First-principles data

crystal; symmetry; case; theory; remark; result
polar orthorhombic (Pca21) Hf0.5Zr0.5O2 with Bi on 12.5% of the cation sites and compensating vacancies on 3.12% of the O sites; -; stress-free, one quasi-random Hf14Zr14Bi4O62 cell; LDA; not checked against measurements; "lattice parameter a 5.265 Å; unit-cell parameter b 5.051 Å; cell parameter c 5.070 Å"
amorphous In-Ga-Zn-O (In:Ga:Zn = 10:1:1); -; O atom (bonded to 3 In at 2.05 to 2.21 Å), no defects, quench #1; r2SCAN with semicore states; "such values missed their lab check; a learned potential made the glass"; ¹⁷O quadrupole coupling C_Q (eQV_zz/h) 5.62 MHz
gas-phase dissociative electron attachment e⁻ + Si(nBu)Cl2 → SiCl2⁻ + nBu; -; -; r2SCAN-D4//ωB97X-D3(BJ); not checked against measurements; thermochemical reaction threshold ΔE(0 K) 0.66 eV
cubic BAs; F-43m; Ge on B's site, charge +1, no free-carrier scattering; r2SCAN + T-matrix and Boltzmann transport; this method missed its lab check on dopants that give free carriers; "critical defect concentration for a 10% drop in κL at 300 K 6.3e+17 per cm³; critical defect concentration for a 50% drop in κL at 300 K 7.4e+18 per cm³"
polar orthorhombic (Pca21) ZrO2 with Lu on 3.12% of the cation sites and Nb on 3.12% of the cation sites; -; zero pressure, one Zr30LuNbO64 SQS; r2SCAN+rVV10; not checked against measurements; mean electronic dielectric constant 5.08
pristine Ru(0001); -; full inhibitor layer of trimethoxy(propyl)silane (bound by Si(nPr)(OMe)3 → SiC6H15O3* + ½ H2), 1.57 nm² slab cell, inhibitor loading 1.9 molecules/nm²; r2SCAN+rVV10; -; Φ 2.79 eV
gaseous GeMe3(OPh); -; name: trimethyl(phenoxy)germane; PBE0-D3(BJ)//ωB97X-D3(BJ); not checked against measurements; "vertical ionization potential 8.14 eV; adiabatic ionization energy (AIE) 7.42 eV"
gas-phase reaction ZrCp2Me2 → ZrCpMe2 + Cp; -; -; a collision-limit estimate on r2SCAN-D4//PBE0-D3(BJ); not checked against measurements; "maximum possible log10 k∞ at 200 °C, k∞ in s⁻¹ -22.6; maximum possible log10 k∞ at 300 °C, k∞ in s⁻¹ -14.9; maximum possible log10 k∞ at 400 °C, k∞ in s⁻¹ -9.5"
product complex of the gas-phase protolysis Ir(acac)(cod) + HCl → Ir(cod)Cl + Hacac; -; "singlet; Hacac: acetylacetone (enol), acac: acetylacetonate, cod: 1,5-cyclooctadiene"; PW6B95-D3(BJ)//ωB97X-D3(BJ); not checked against measurements; 298 K enthalpy referenced to the isolated reactants -44.1 kJ mol⁻¹
A15 Ta3Sn; -; r2SCAN lattice parameters and atomic positions; HSE06 + Boltzmann transport with a constant mean free path; the same calculation in r2SCAN missed its lab check; ordinary RH at 295 K (low-field limit, negative if electron-like) 3.92 ×10⁻¹⁰ m³/C
amorphous oxide of Ga and Zn in the atomic ratio 2:1; -; "Ga atom (neighbours O at 1.79, 1.89, 1.89 and 1.89 Å; nearest metal Ga at 2.84 Å; 4.25 Å from the defect) at an O vacancy (charge +1; the missing O was bonded to 3 Ga; nearest metals Ga at 1.8 Å, Ga at 1.9 Å, Ga at 2.7 Å, Ga at 3.4 Å and Zn at 3.4 Å)"; LAK on r2SCAN geometries; "not checked against measurements; a learned potential made the glass; the isotropic part lacks core polarization; this form is never the stable one in HSE06"; "A_iso(⁶⁹Ga) 86.0 MHz; smallest-magnitude ⁶⁹Ga A-tensor principal value 83.0 MHz; ⁶⁹Ga hyperfine coupling Ayy (intermediate-magnitude principal value) 84.0 MHz; largest-magnitude principal value of the ⁶⁹Ga hyperfine tensor 92.0 MHz"
elementary step SiCl2* + * → SiCl* + Cl* on Mo(321); -; -; harmonic transition-state theory on r2SCAN+rVV10//rev-vdW-DF2; "the same calculation in rev-vdW-DF2 missed its lab check on barriers; no saddle, as the path falls straight to the products; a reactant or product has no intact minimum; further bonds break past the saddle"; log10 of the reverse rate coefficient in s⁻¹ per surface site at 300 °C, for unit coverages of the reacting species 1.5
reactant complex of the gas-phase protolysis Rh(C2H4)2Cp + HCOOH → Rh(C2H4)2(HCOO) + CpH; -; multiplicity = 1; ωB97M-V//ωB97X-D3(BJ); not checked against measurements; 298 K enthalpy referenced to the isolated reactants -36.9 kJ mol⁻¹
vapor-phase conversion of MoF6 to Mo(N(CH3)2)F5 by protonolysis with HN(CH3)2 (byproduct HF); -; -; ωB97X-D3(BJ); -; "entropy of the singlet transition state relative to the separated reactants at 298 K and 1 bar -168.9 J/(mol K); ΔZPE‡ (singlet, relative to separated reactants) 0.8 kJ mol⁻¹"
CNH* → CN* + H* on Al/Ni-terminated NiAl(110); -; -; r2SCAN+rVV10//rev-vdW-DF2; the same calculation in rev-vdW-DF2 missed its lab check; activation energy (Ea) relative to the adsorbed reactant state 0.95 eV
Si-terminated IrSi(011) surface with one Si atom at 1.5 Å depth replaced by P; -; shortest axis b, longest axis c; RPBE on rescaled rev-vdW-DF2 geometries; the same calculation in rev-vdW-DF2 missed its lab check on pure metals; "E_form(P_Si) with respect to PH3(g) − 3/2 H2(g) and solid Si 0.38 eV; E_seg (vs. equivalent site 4.5 Å deep, negative when this site is preferred) -0.10 eV"
substitutional defect Sb_Se in an unsupported InSe sheet one monolayer thick; -; -; r2SCAN+rVV10; -; preferred charge state when the Fermi level lies at the middle of the band gap -1 e
Ti at the coincidence boundary between Mo (110) and Ru (0001); -; A = 1.05 nm² per solute, coincidence lattice of 15:16 surface meshes, azimuthal rotation 24.7°, Ru strained by 3% and 0.9%; RPBE; "the same calculation in r2SCAN missed its lab check; an idealized interface, with no sites tried inside the Ru"; Rice-Wang strengthening energy per solute atom (positive = strengthening, negative = embrittling), solute remaining on the Ru surface 0.24 eV
H-free amorphous silicon oxycarbide with 9 at.% C (Si42C10O64 model); -; reaction Si-C + H2 → Si-H + H-C of one molecule with one Si-C bond, at one 1.98 Å bond picked for a low transition state and for a low product, with the attacked Si bonded to 3 O and 1 C, and the leaving C to 4 Si at angles of 108°, 108° and 120° to the bond; transition-state theory on r2SCAN+rVV10; "not checked against measurements; the glass is a bond-switching model; other bonds change too; no tunnelling or back reaction"; "base-10 logarithm of the ZPE-inclusive rate prefactor in s⁻¹ at 25 °C 9.3; log10 rate coefficient (s⁻¹, molecule already at the bond, 400 °C) -4.4; log₁₀ k_eff (effective rate per bond in s⁻¹, equilibrium with 1 bar gas, 400 °C) -7.2; base-10 logarithm of the ZPE-inclusive rate prefactor in s⁻¹ at 400 °C 9.7; log10 rate coefficient (s⁻¹, molecule already at the bond, 900 °C) 1.6; log₁₀ k_eff (effective rate per bond in s⁻¹, equilibrium with 1 bar gas, 900 °C) -1.3"
wurtzite ZnO; P63mc; vanadium (V, which isn't a vacancy) on Zn's site, charge +2, spin 1/2, about Cs symmetry, nucleus: Zn with 4 O at 1.94 to 2.10 Å, 3.28 Å from the atom with the most spin, mean of 4 alike; r2SCAN on HSE06 geometries; -; "⁶⁷Zn electric quadrupole coupling e²qQ/h 22.5 MHz; integrated spin magnetization in the atom's Voronoi volume 0.003 electrons"
zinc-blende Ge0.5Si0.5; -; Ru_{Ge}; r2SCAN with HSE06 band edges; a further charge may be stable; "most positive stable charge 0.00 e; lowest charge state that is stable -1 e"
twin boundary on (011) in MnP-type NiSi; -; -; RPBE; not checked against measurements; work of separation 2.52 J m-2
amorphous oxide of In and Ga in the atomic ratio 1:5; -; "O atom (bonded to 3 Ga; 3.00 Å from the defect) at an O vacancy holding one H (charge +1; as H on metal; the missing O was bonded to 1 In and 2 Ga; nearest metals Ga at 1.8 Å, In at 2.2 Å, Ga at 2.3 Å, Ga at 3.4 Å and Ga at 3.7 Å)"; HSE06 on r2SCAN geometries; "such values missed their lab check; a learned potential made the glass"; ¹⁷O quadrupole coupling C_Q (eQV_zz/h) 5.48 MHz
cobalt disilicide; Fm-3m; free-standing 0.75 nm thick (110) film, 4 layers of atoms, upper face decorated with ordered hydrogen adatoms at an areal density of 5 nm⁻²; PBEsol on rescaled r2SCAN geometries; -; density of states at the Fermi energy per conductor atom 0.564 states/(eV atom)
amorphous In-Ga-Zn-O (In:Ga:Zn = 2:2:1); -; O atom (bonded to 1 In and 2 Ga at 1.88 to 2.18 Å), no defects, quench #2; HSE06 on r2SCAN geometries; "such values missed their lab check; a learned potential made the glass"; ¹⁷O quadrupole coupling C_Q (eQV_zz/h) -4.45 MHz
elementary step AlCl2* + * → AlCl* + Cl* on W(110); -; -; harmonic transition-state theory on optB88-vdW//rev-vdW-DF2; "the same calculation in rev-vdW-DF2 missed its lab check on barriers; a pose with a barely broken bond is lower"; "log₁₀ of the forward rate constant kf (s⁻¹) at 200 °C 13.0; log₁₀ of the forward rate constant kf (s⁻¹) at 300 °C 13.0; log₁₀ of the forward rate constant kf (s⁻¹) at 400 °C 13.0"
the transition state of the gas-phase ligand exchange Pt(MeCp)(CH3)3 + Si2H6 → PtH(MeCp)(CH3)2 + CH3SiH2SiH3; -; singlet path; ωB97X-D3(BJ); -; "interatomic distance R(Si-C) of the incipient bond 3.09 Å; Mayer bond order of the forming Si-C bond 0.05"
gaseous CH2Cl2⁻; -; doublet, in loosely held pieces, anion of: dichloromethane; ωB97X-D3(BJ); -; "ZPE correction 0.641 eV; lowest harmonic vibrational frequency 57 cm-1; highest harmonic vibrational frequency 3290 cm-1"
a-SiO2 on monolayer MoS2; -; "Si atom (bonded to 4 O at 1.60 to 1.69 Å; 1.7 Å from the defect's centre; 1.8 Å into the amorphous SiO2 from the interface) at an O dangling bond (backed by one Si) (charge +1; 0.3 Å into the amorphous SiO2 from the interface) in a stack"; HSE06 ΔSCF on HSE06+D3(BJ) geometries; "atoms' shifts narrowly missed their lab check; one small model of the interface; atoms move off their sites; the frozen core made Si's shifts 12% too large in test molecules"; Si 2p CLS vs. mean BE inside defect-free a-SiO2 0.65 eV
bare (100) face of TiN; -; acetylacetone (enol) adsorbed, 1.16 nm² of surface per supercell; transition-state theory on rev-vdW-DF2//r2SCAN+rVV10; not checked against measurements; "Arrhenius activation energy for molecular desorption (250 °C) 1.64 eV; log10[k_des,mol (s⁻¹)] at 150 °C 0.3; log10[k_des,mol (s⁻¹)] at 250 °C 4.1; log10[k_des,mol (s⁻¹)] at 350 °C 6.6; log10[k_des,mol (s⁻¹)] at 450 °C 8.4"
amorphous SiOₓ with x = 1.5 (modelled as Si44O66); -; reaction Si-O + HF → Si-F + H-O of one molecule with one Si-O bond, at one 1.66 Å bond picked for a low transition state, with the attacked Si bonded to 3 O and 1 Si, and the leaving O to 2 Si at an angle of 121° to the bond, in the product; r2SCAN+rVV10; the glass is a bond-switching model; "distance between the attacked Si and the leaving O 3.35 Å; Si–F distance (attacked atom to the molecule's F) 1.62 Å; interatomic distance between the reacting molecule's F and the migrating H 1.81 Å; O···H distance (leaving atom to transferred atom) 0.97 Å"
beta-silicon carbide; -; Ag_{C}, N_defect = 1e20 cm^-3, charge state +3, free-carrier scattering omitted; PBEsol (partly with r2SCAN force constants) + T-matrix and Boltzmann transport; "the same calculation in r2SCAN missed its lab check on dopants that give free carriers; the defect's scattering is probably a little low; from a small supercell, whose images affect the defect strongly"; "κL (300 K, boundary MFP 20 nm) 28.4 W m-1 K-1; κL (300 K, boundary MFP 100 nm) 62.7 W m-1 K-1; κL (300 K, boundary MFP 1000 nm) 110 W m-1 K-1"